Simulation summary

We ran r2SCAN+rVV10 on (001)-oriented polar orthorhombic ZrO₂ (space group Pca2_1) between short-circuited (111)-oriented platinum electrodes (8 cation planes thick, fcc Pt strained to fit the film, abrupt single-domain model, polarization counted from cubic fluorite, at the interface that the polarization points away from) (remark: not checked against measurements; the electrode is strained by up to 5.3%; an electrode reconstructed) and found that its areal density of O(film)–Pt(electrode) contacts is 7.5 per nm², its minimum distance between O in the film and Pt in the electrode is 1.98 angstrom, its average O(film)–Pt(electrode) contact distance is 1.98 angstrom, its areal density of Zr(film)–Pt(electrode) contacts is 22.5 per nm², its minimum distance between Zr in the film and Pt in the electrode is 3.40 angstrom and its average Zr(film)–Pt(electrode) contact distance is 3.54 angstrom.
We ran r2SCAN+rVV10 on the short-circuited Pt/PbTiO₃/Pt heterostructure (tetragonal P4mm film, all layers (001)-oriented) (17 cation planes thick, ending in TiO2, fcc Pt strained to fit the film, abrupt single-domain model, with Sn in place of all the outermost cations at its top interface, polarized toward the top interface, at the interface that the polarization points away from) (remark: not checked against measurements) and found that its areal density of O(film)–Pt(electrode) contacts is 13.3 per nm², its minimum distance between O in the film and Pt in the electrode is 2.04 angstrom, its average O(film)–Pt(electrode) contact distance is 2.04 angstrom, its areal density of Ti(film)–Pt(electrode) contacts is 26.6 per nm², its minimum distance between Ti in the film and Pt in the electrode is 3.08 angstrom and its average Ti(film)–Pt(electrode) contact distance is 3.08 angstrom.
We ran r2SCAN+rVV10 on a wurtzite-phase Zn₀.₆₇Mg₀.₃₃O(0001) layer between two platinum (111) contacts held at the same potential (8 cation planes thick, ordered alloy with zigzag chains of the rarer cation, fcc Pt strained to fit the film, abrupt single-domain model, at the interface that the polarization points away from) (remark: not checked against measurements) and found that its areal density of O(film)–Pt(electrode) contacts is 11.0 per nm², its minimum distance between O in the film and Pt in the electrode is 2.16 angstrom, its average O(film)–Pt(electrode) contact distance is 2.17 angstrom, its areal density of Zn(film)–Pt(electrode) contacts is 3.7 per nm², its minimum distance between Zn in the film and Pt in the electrode is 2.65 angstrom and its average Zn(film)–Pt(electrode) contact distance is 2.65 angstrom.
When the short-circuited Pt/BaTiO₃/Pt heterostructure (tetragonal P4mm film, all layers (001)-oriented) (17 cation planes thick, ending in BaO, at -2% biaxial strain, fcc Pt strained to fit the film, abrupt single-domain model, at the interface that the polarization points away from) is calculated with r2SCAN+rVV10 (remark: not checked against measurements), the areal density of O(film)–Pt(electrode) contacts is 6.6 per nm², the minimum distance between O in the film and Pt in the electrode is 2.06 angstrom, the average O(film)–Pt(electrode) contact distance is 2.06 angstrom, the areal density of Ba(film)–Pt(electrode) contacts is 33.1 per nm², the minimum distance between Ba in the film and Pt in the electrode is 2.95 angstrom and the average Ba(film)–Pt(electrode) contact distance is 3.57 angstrom.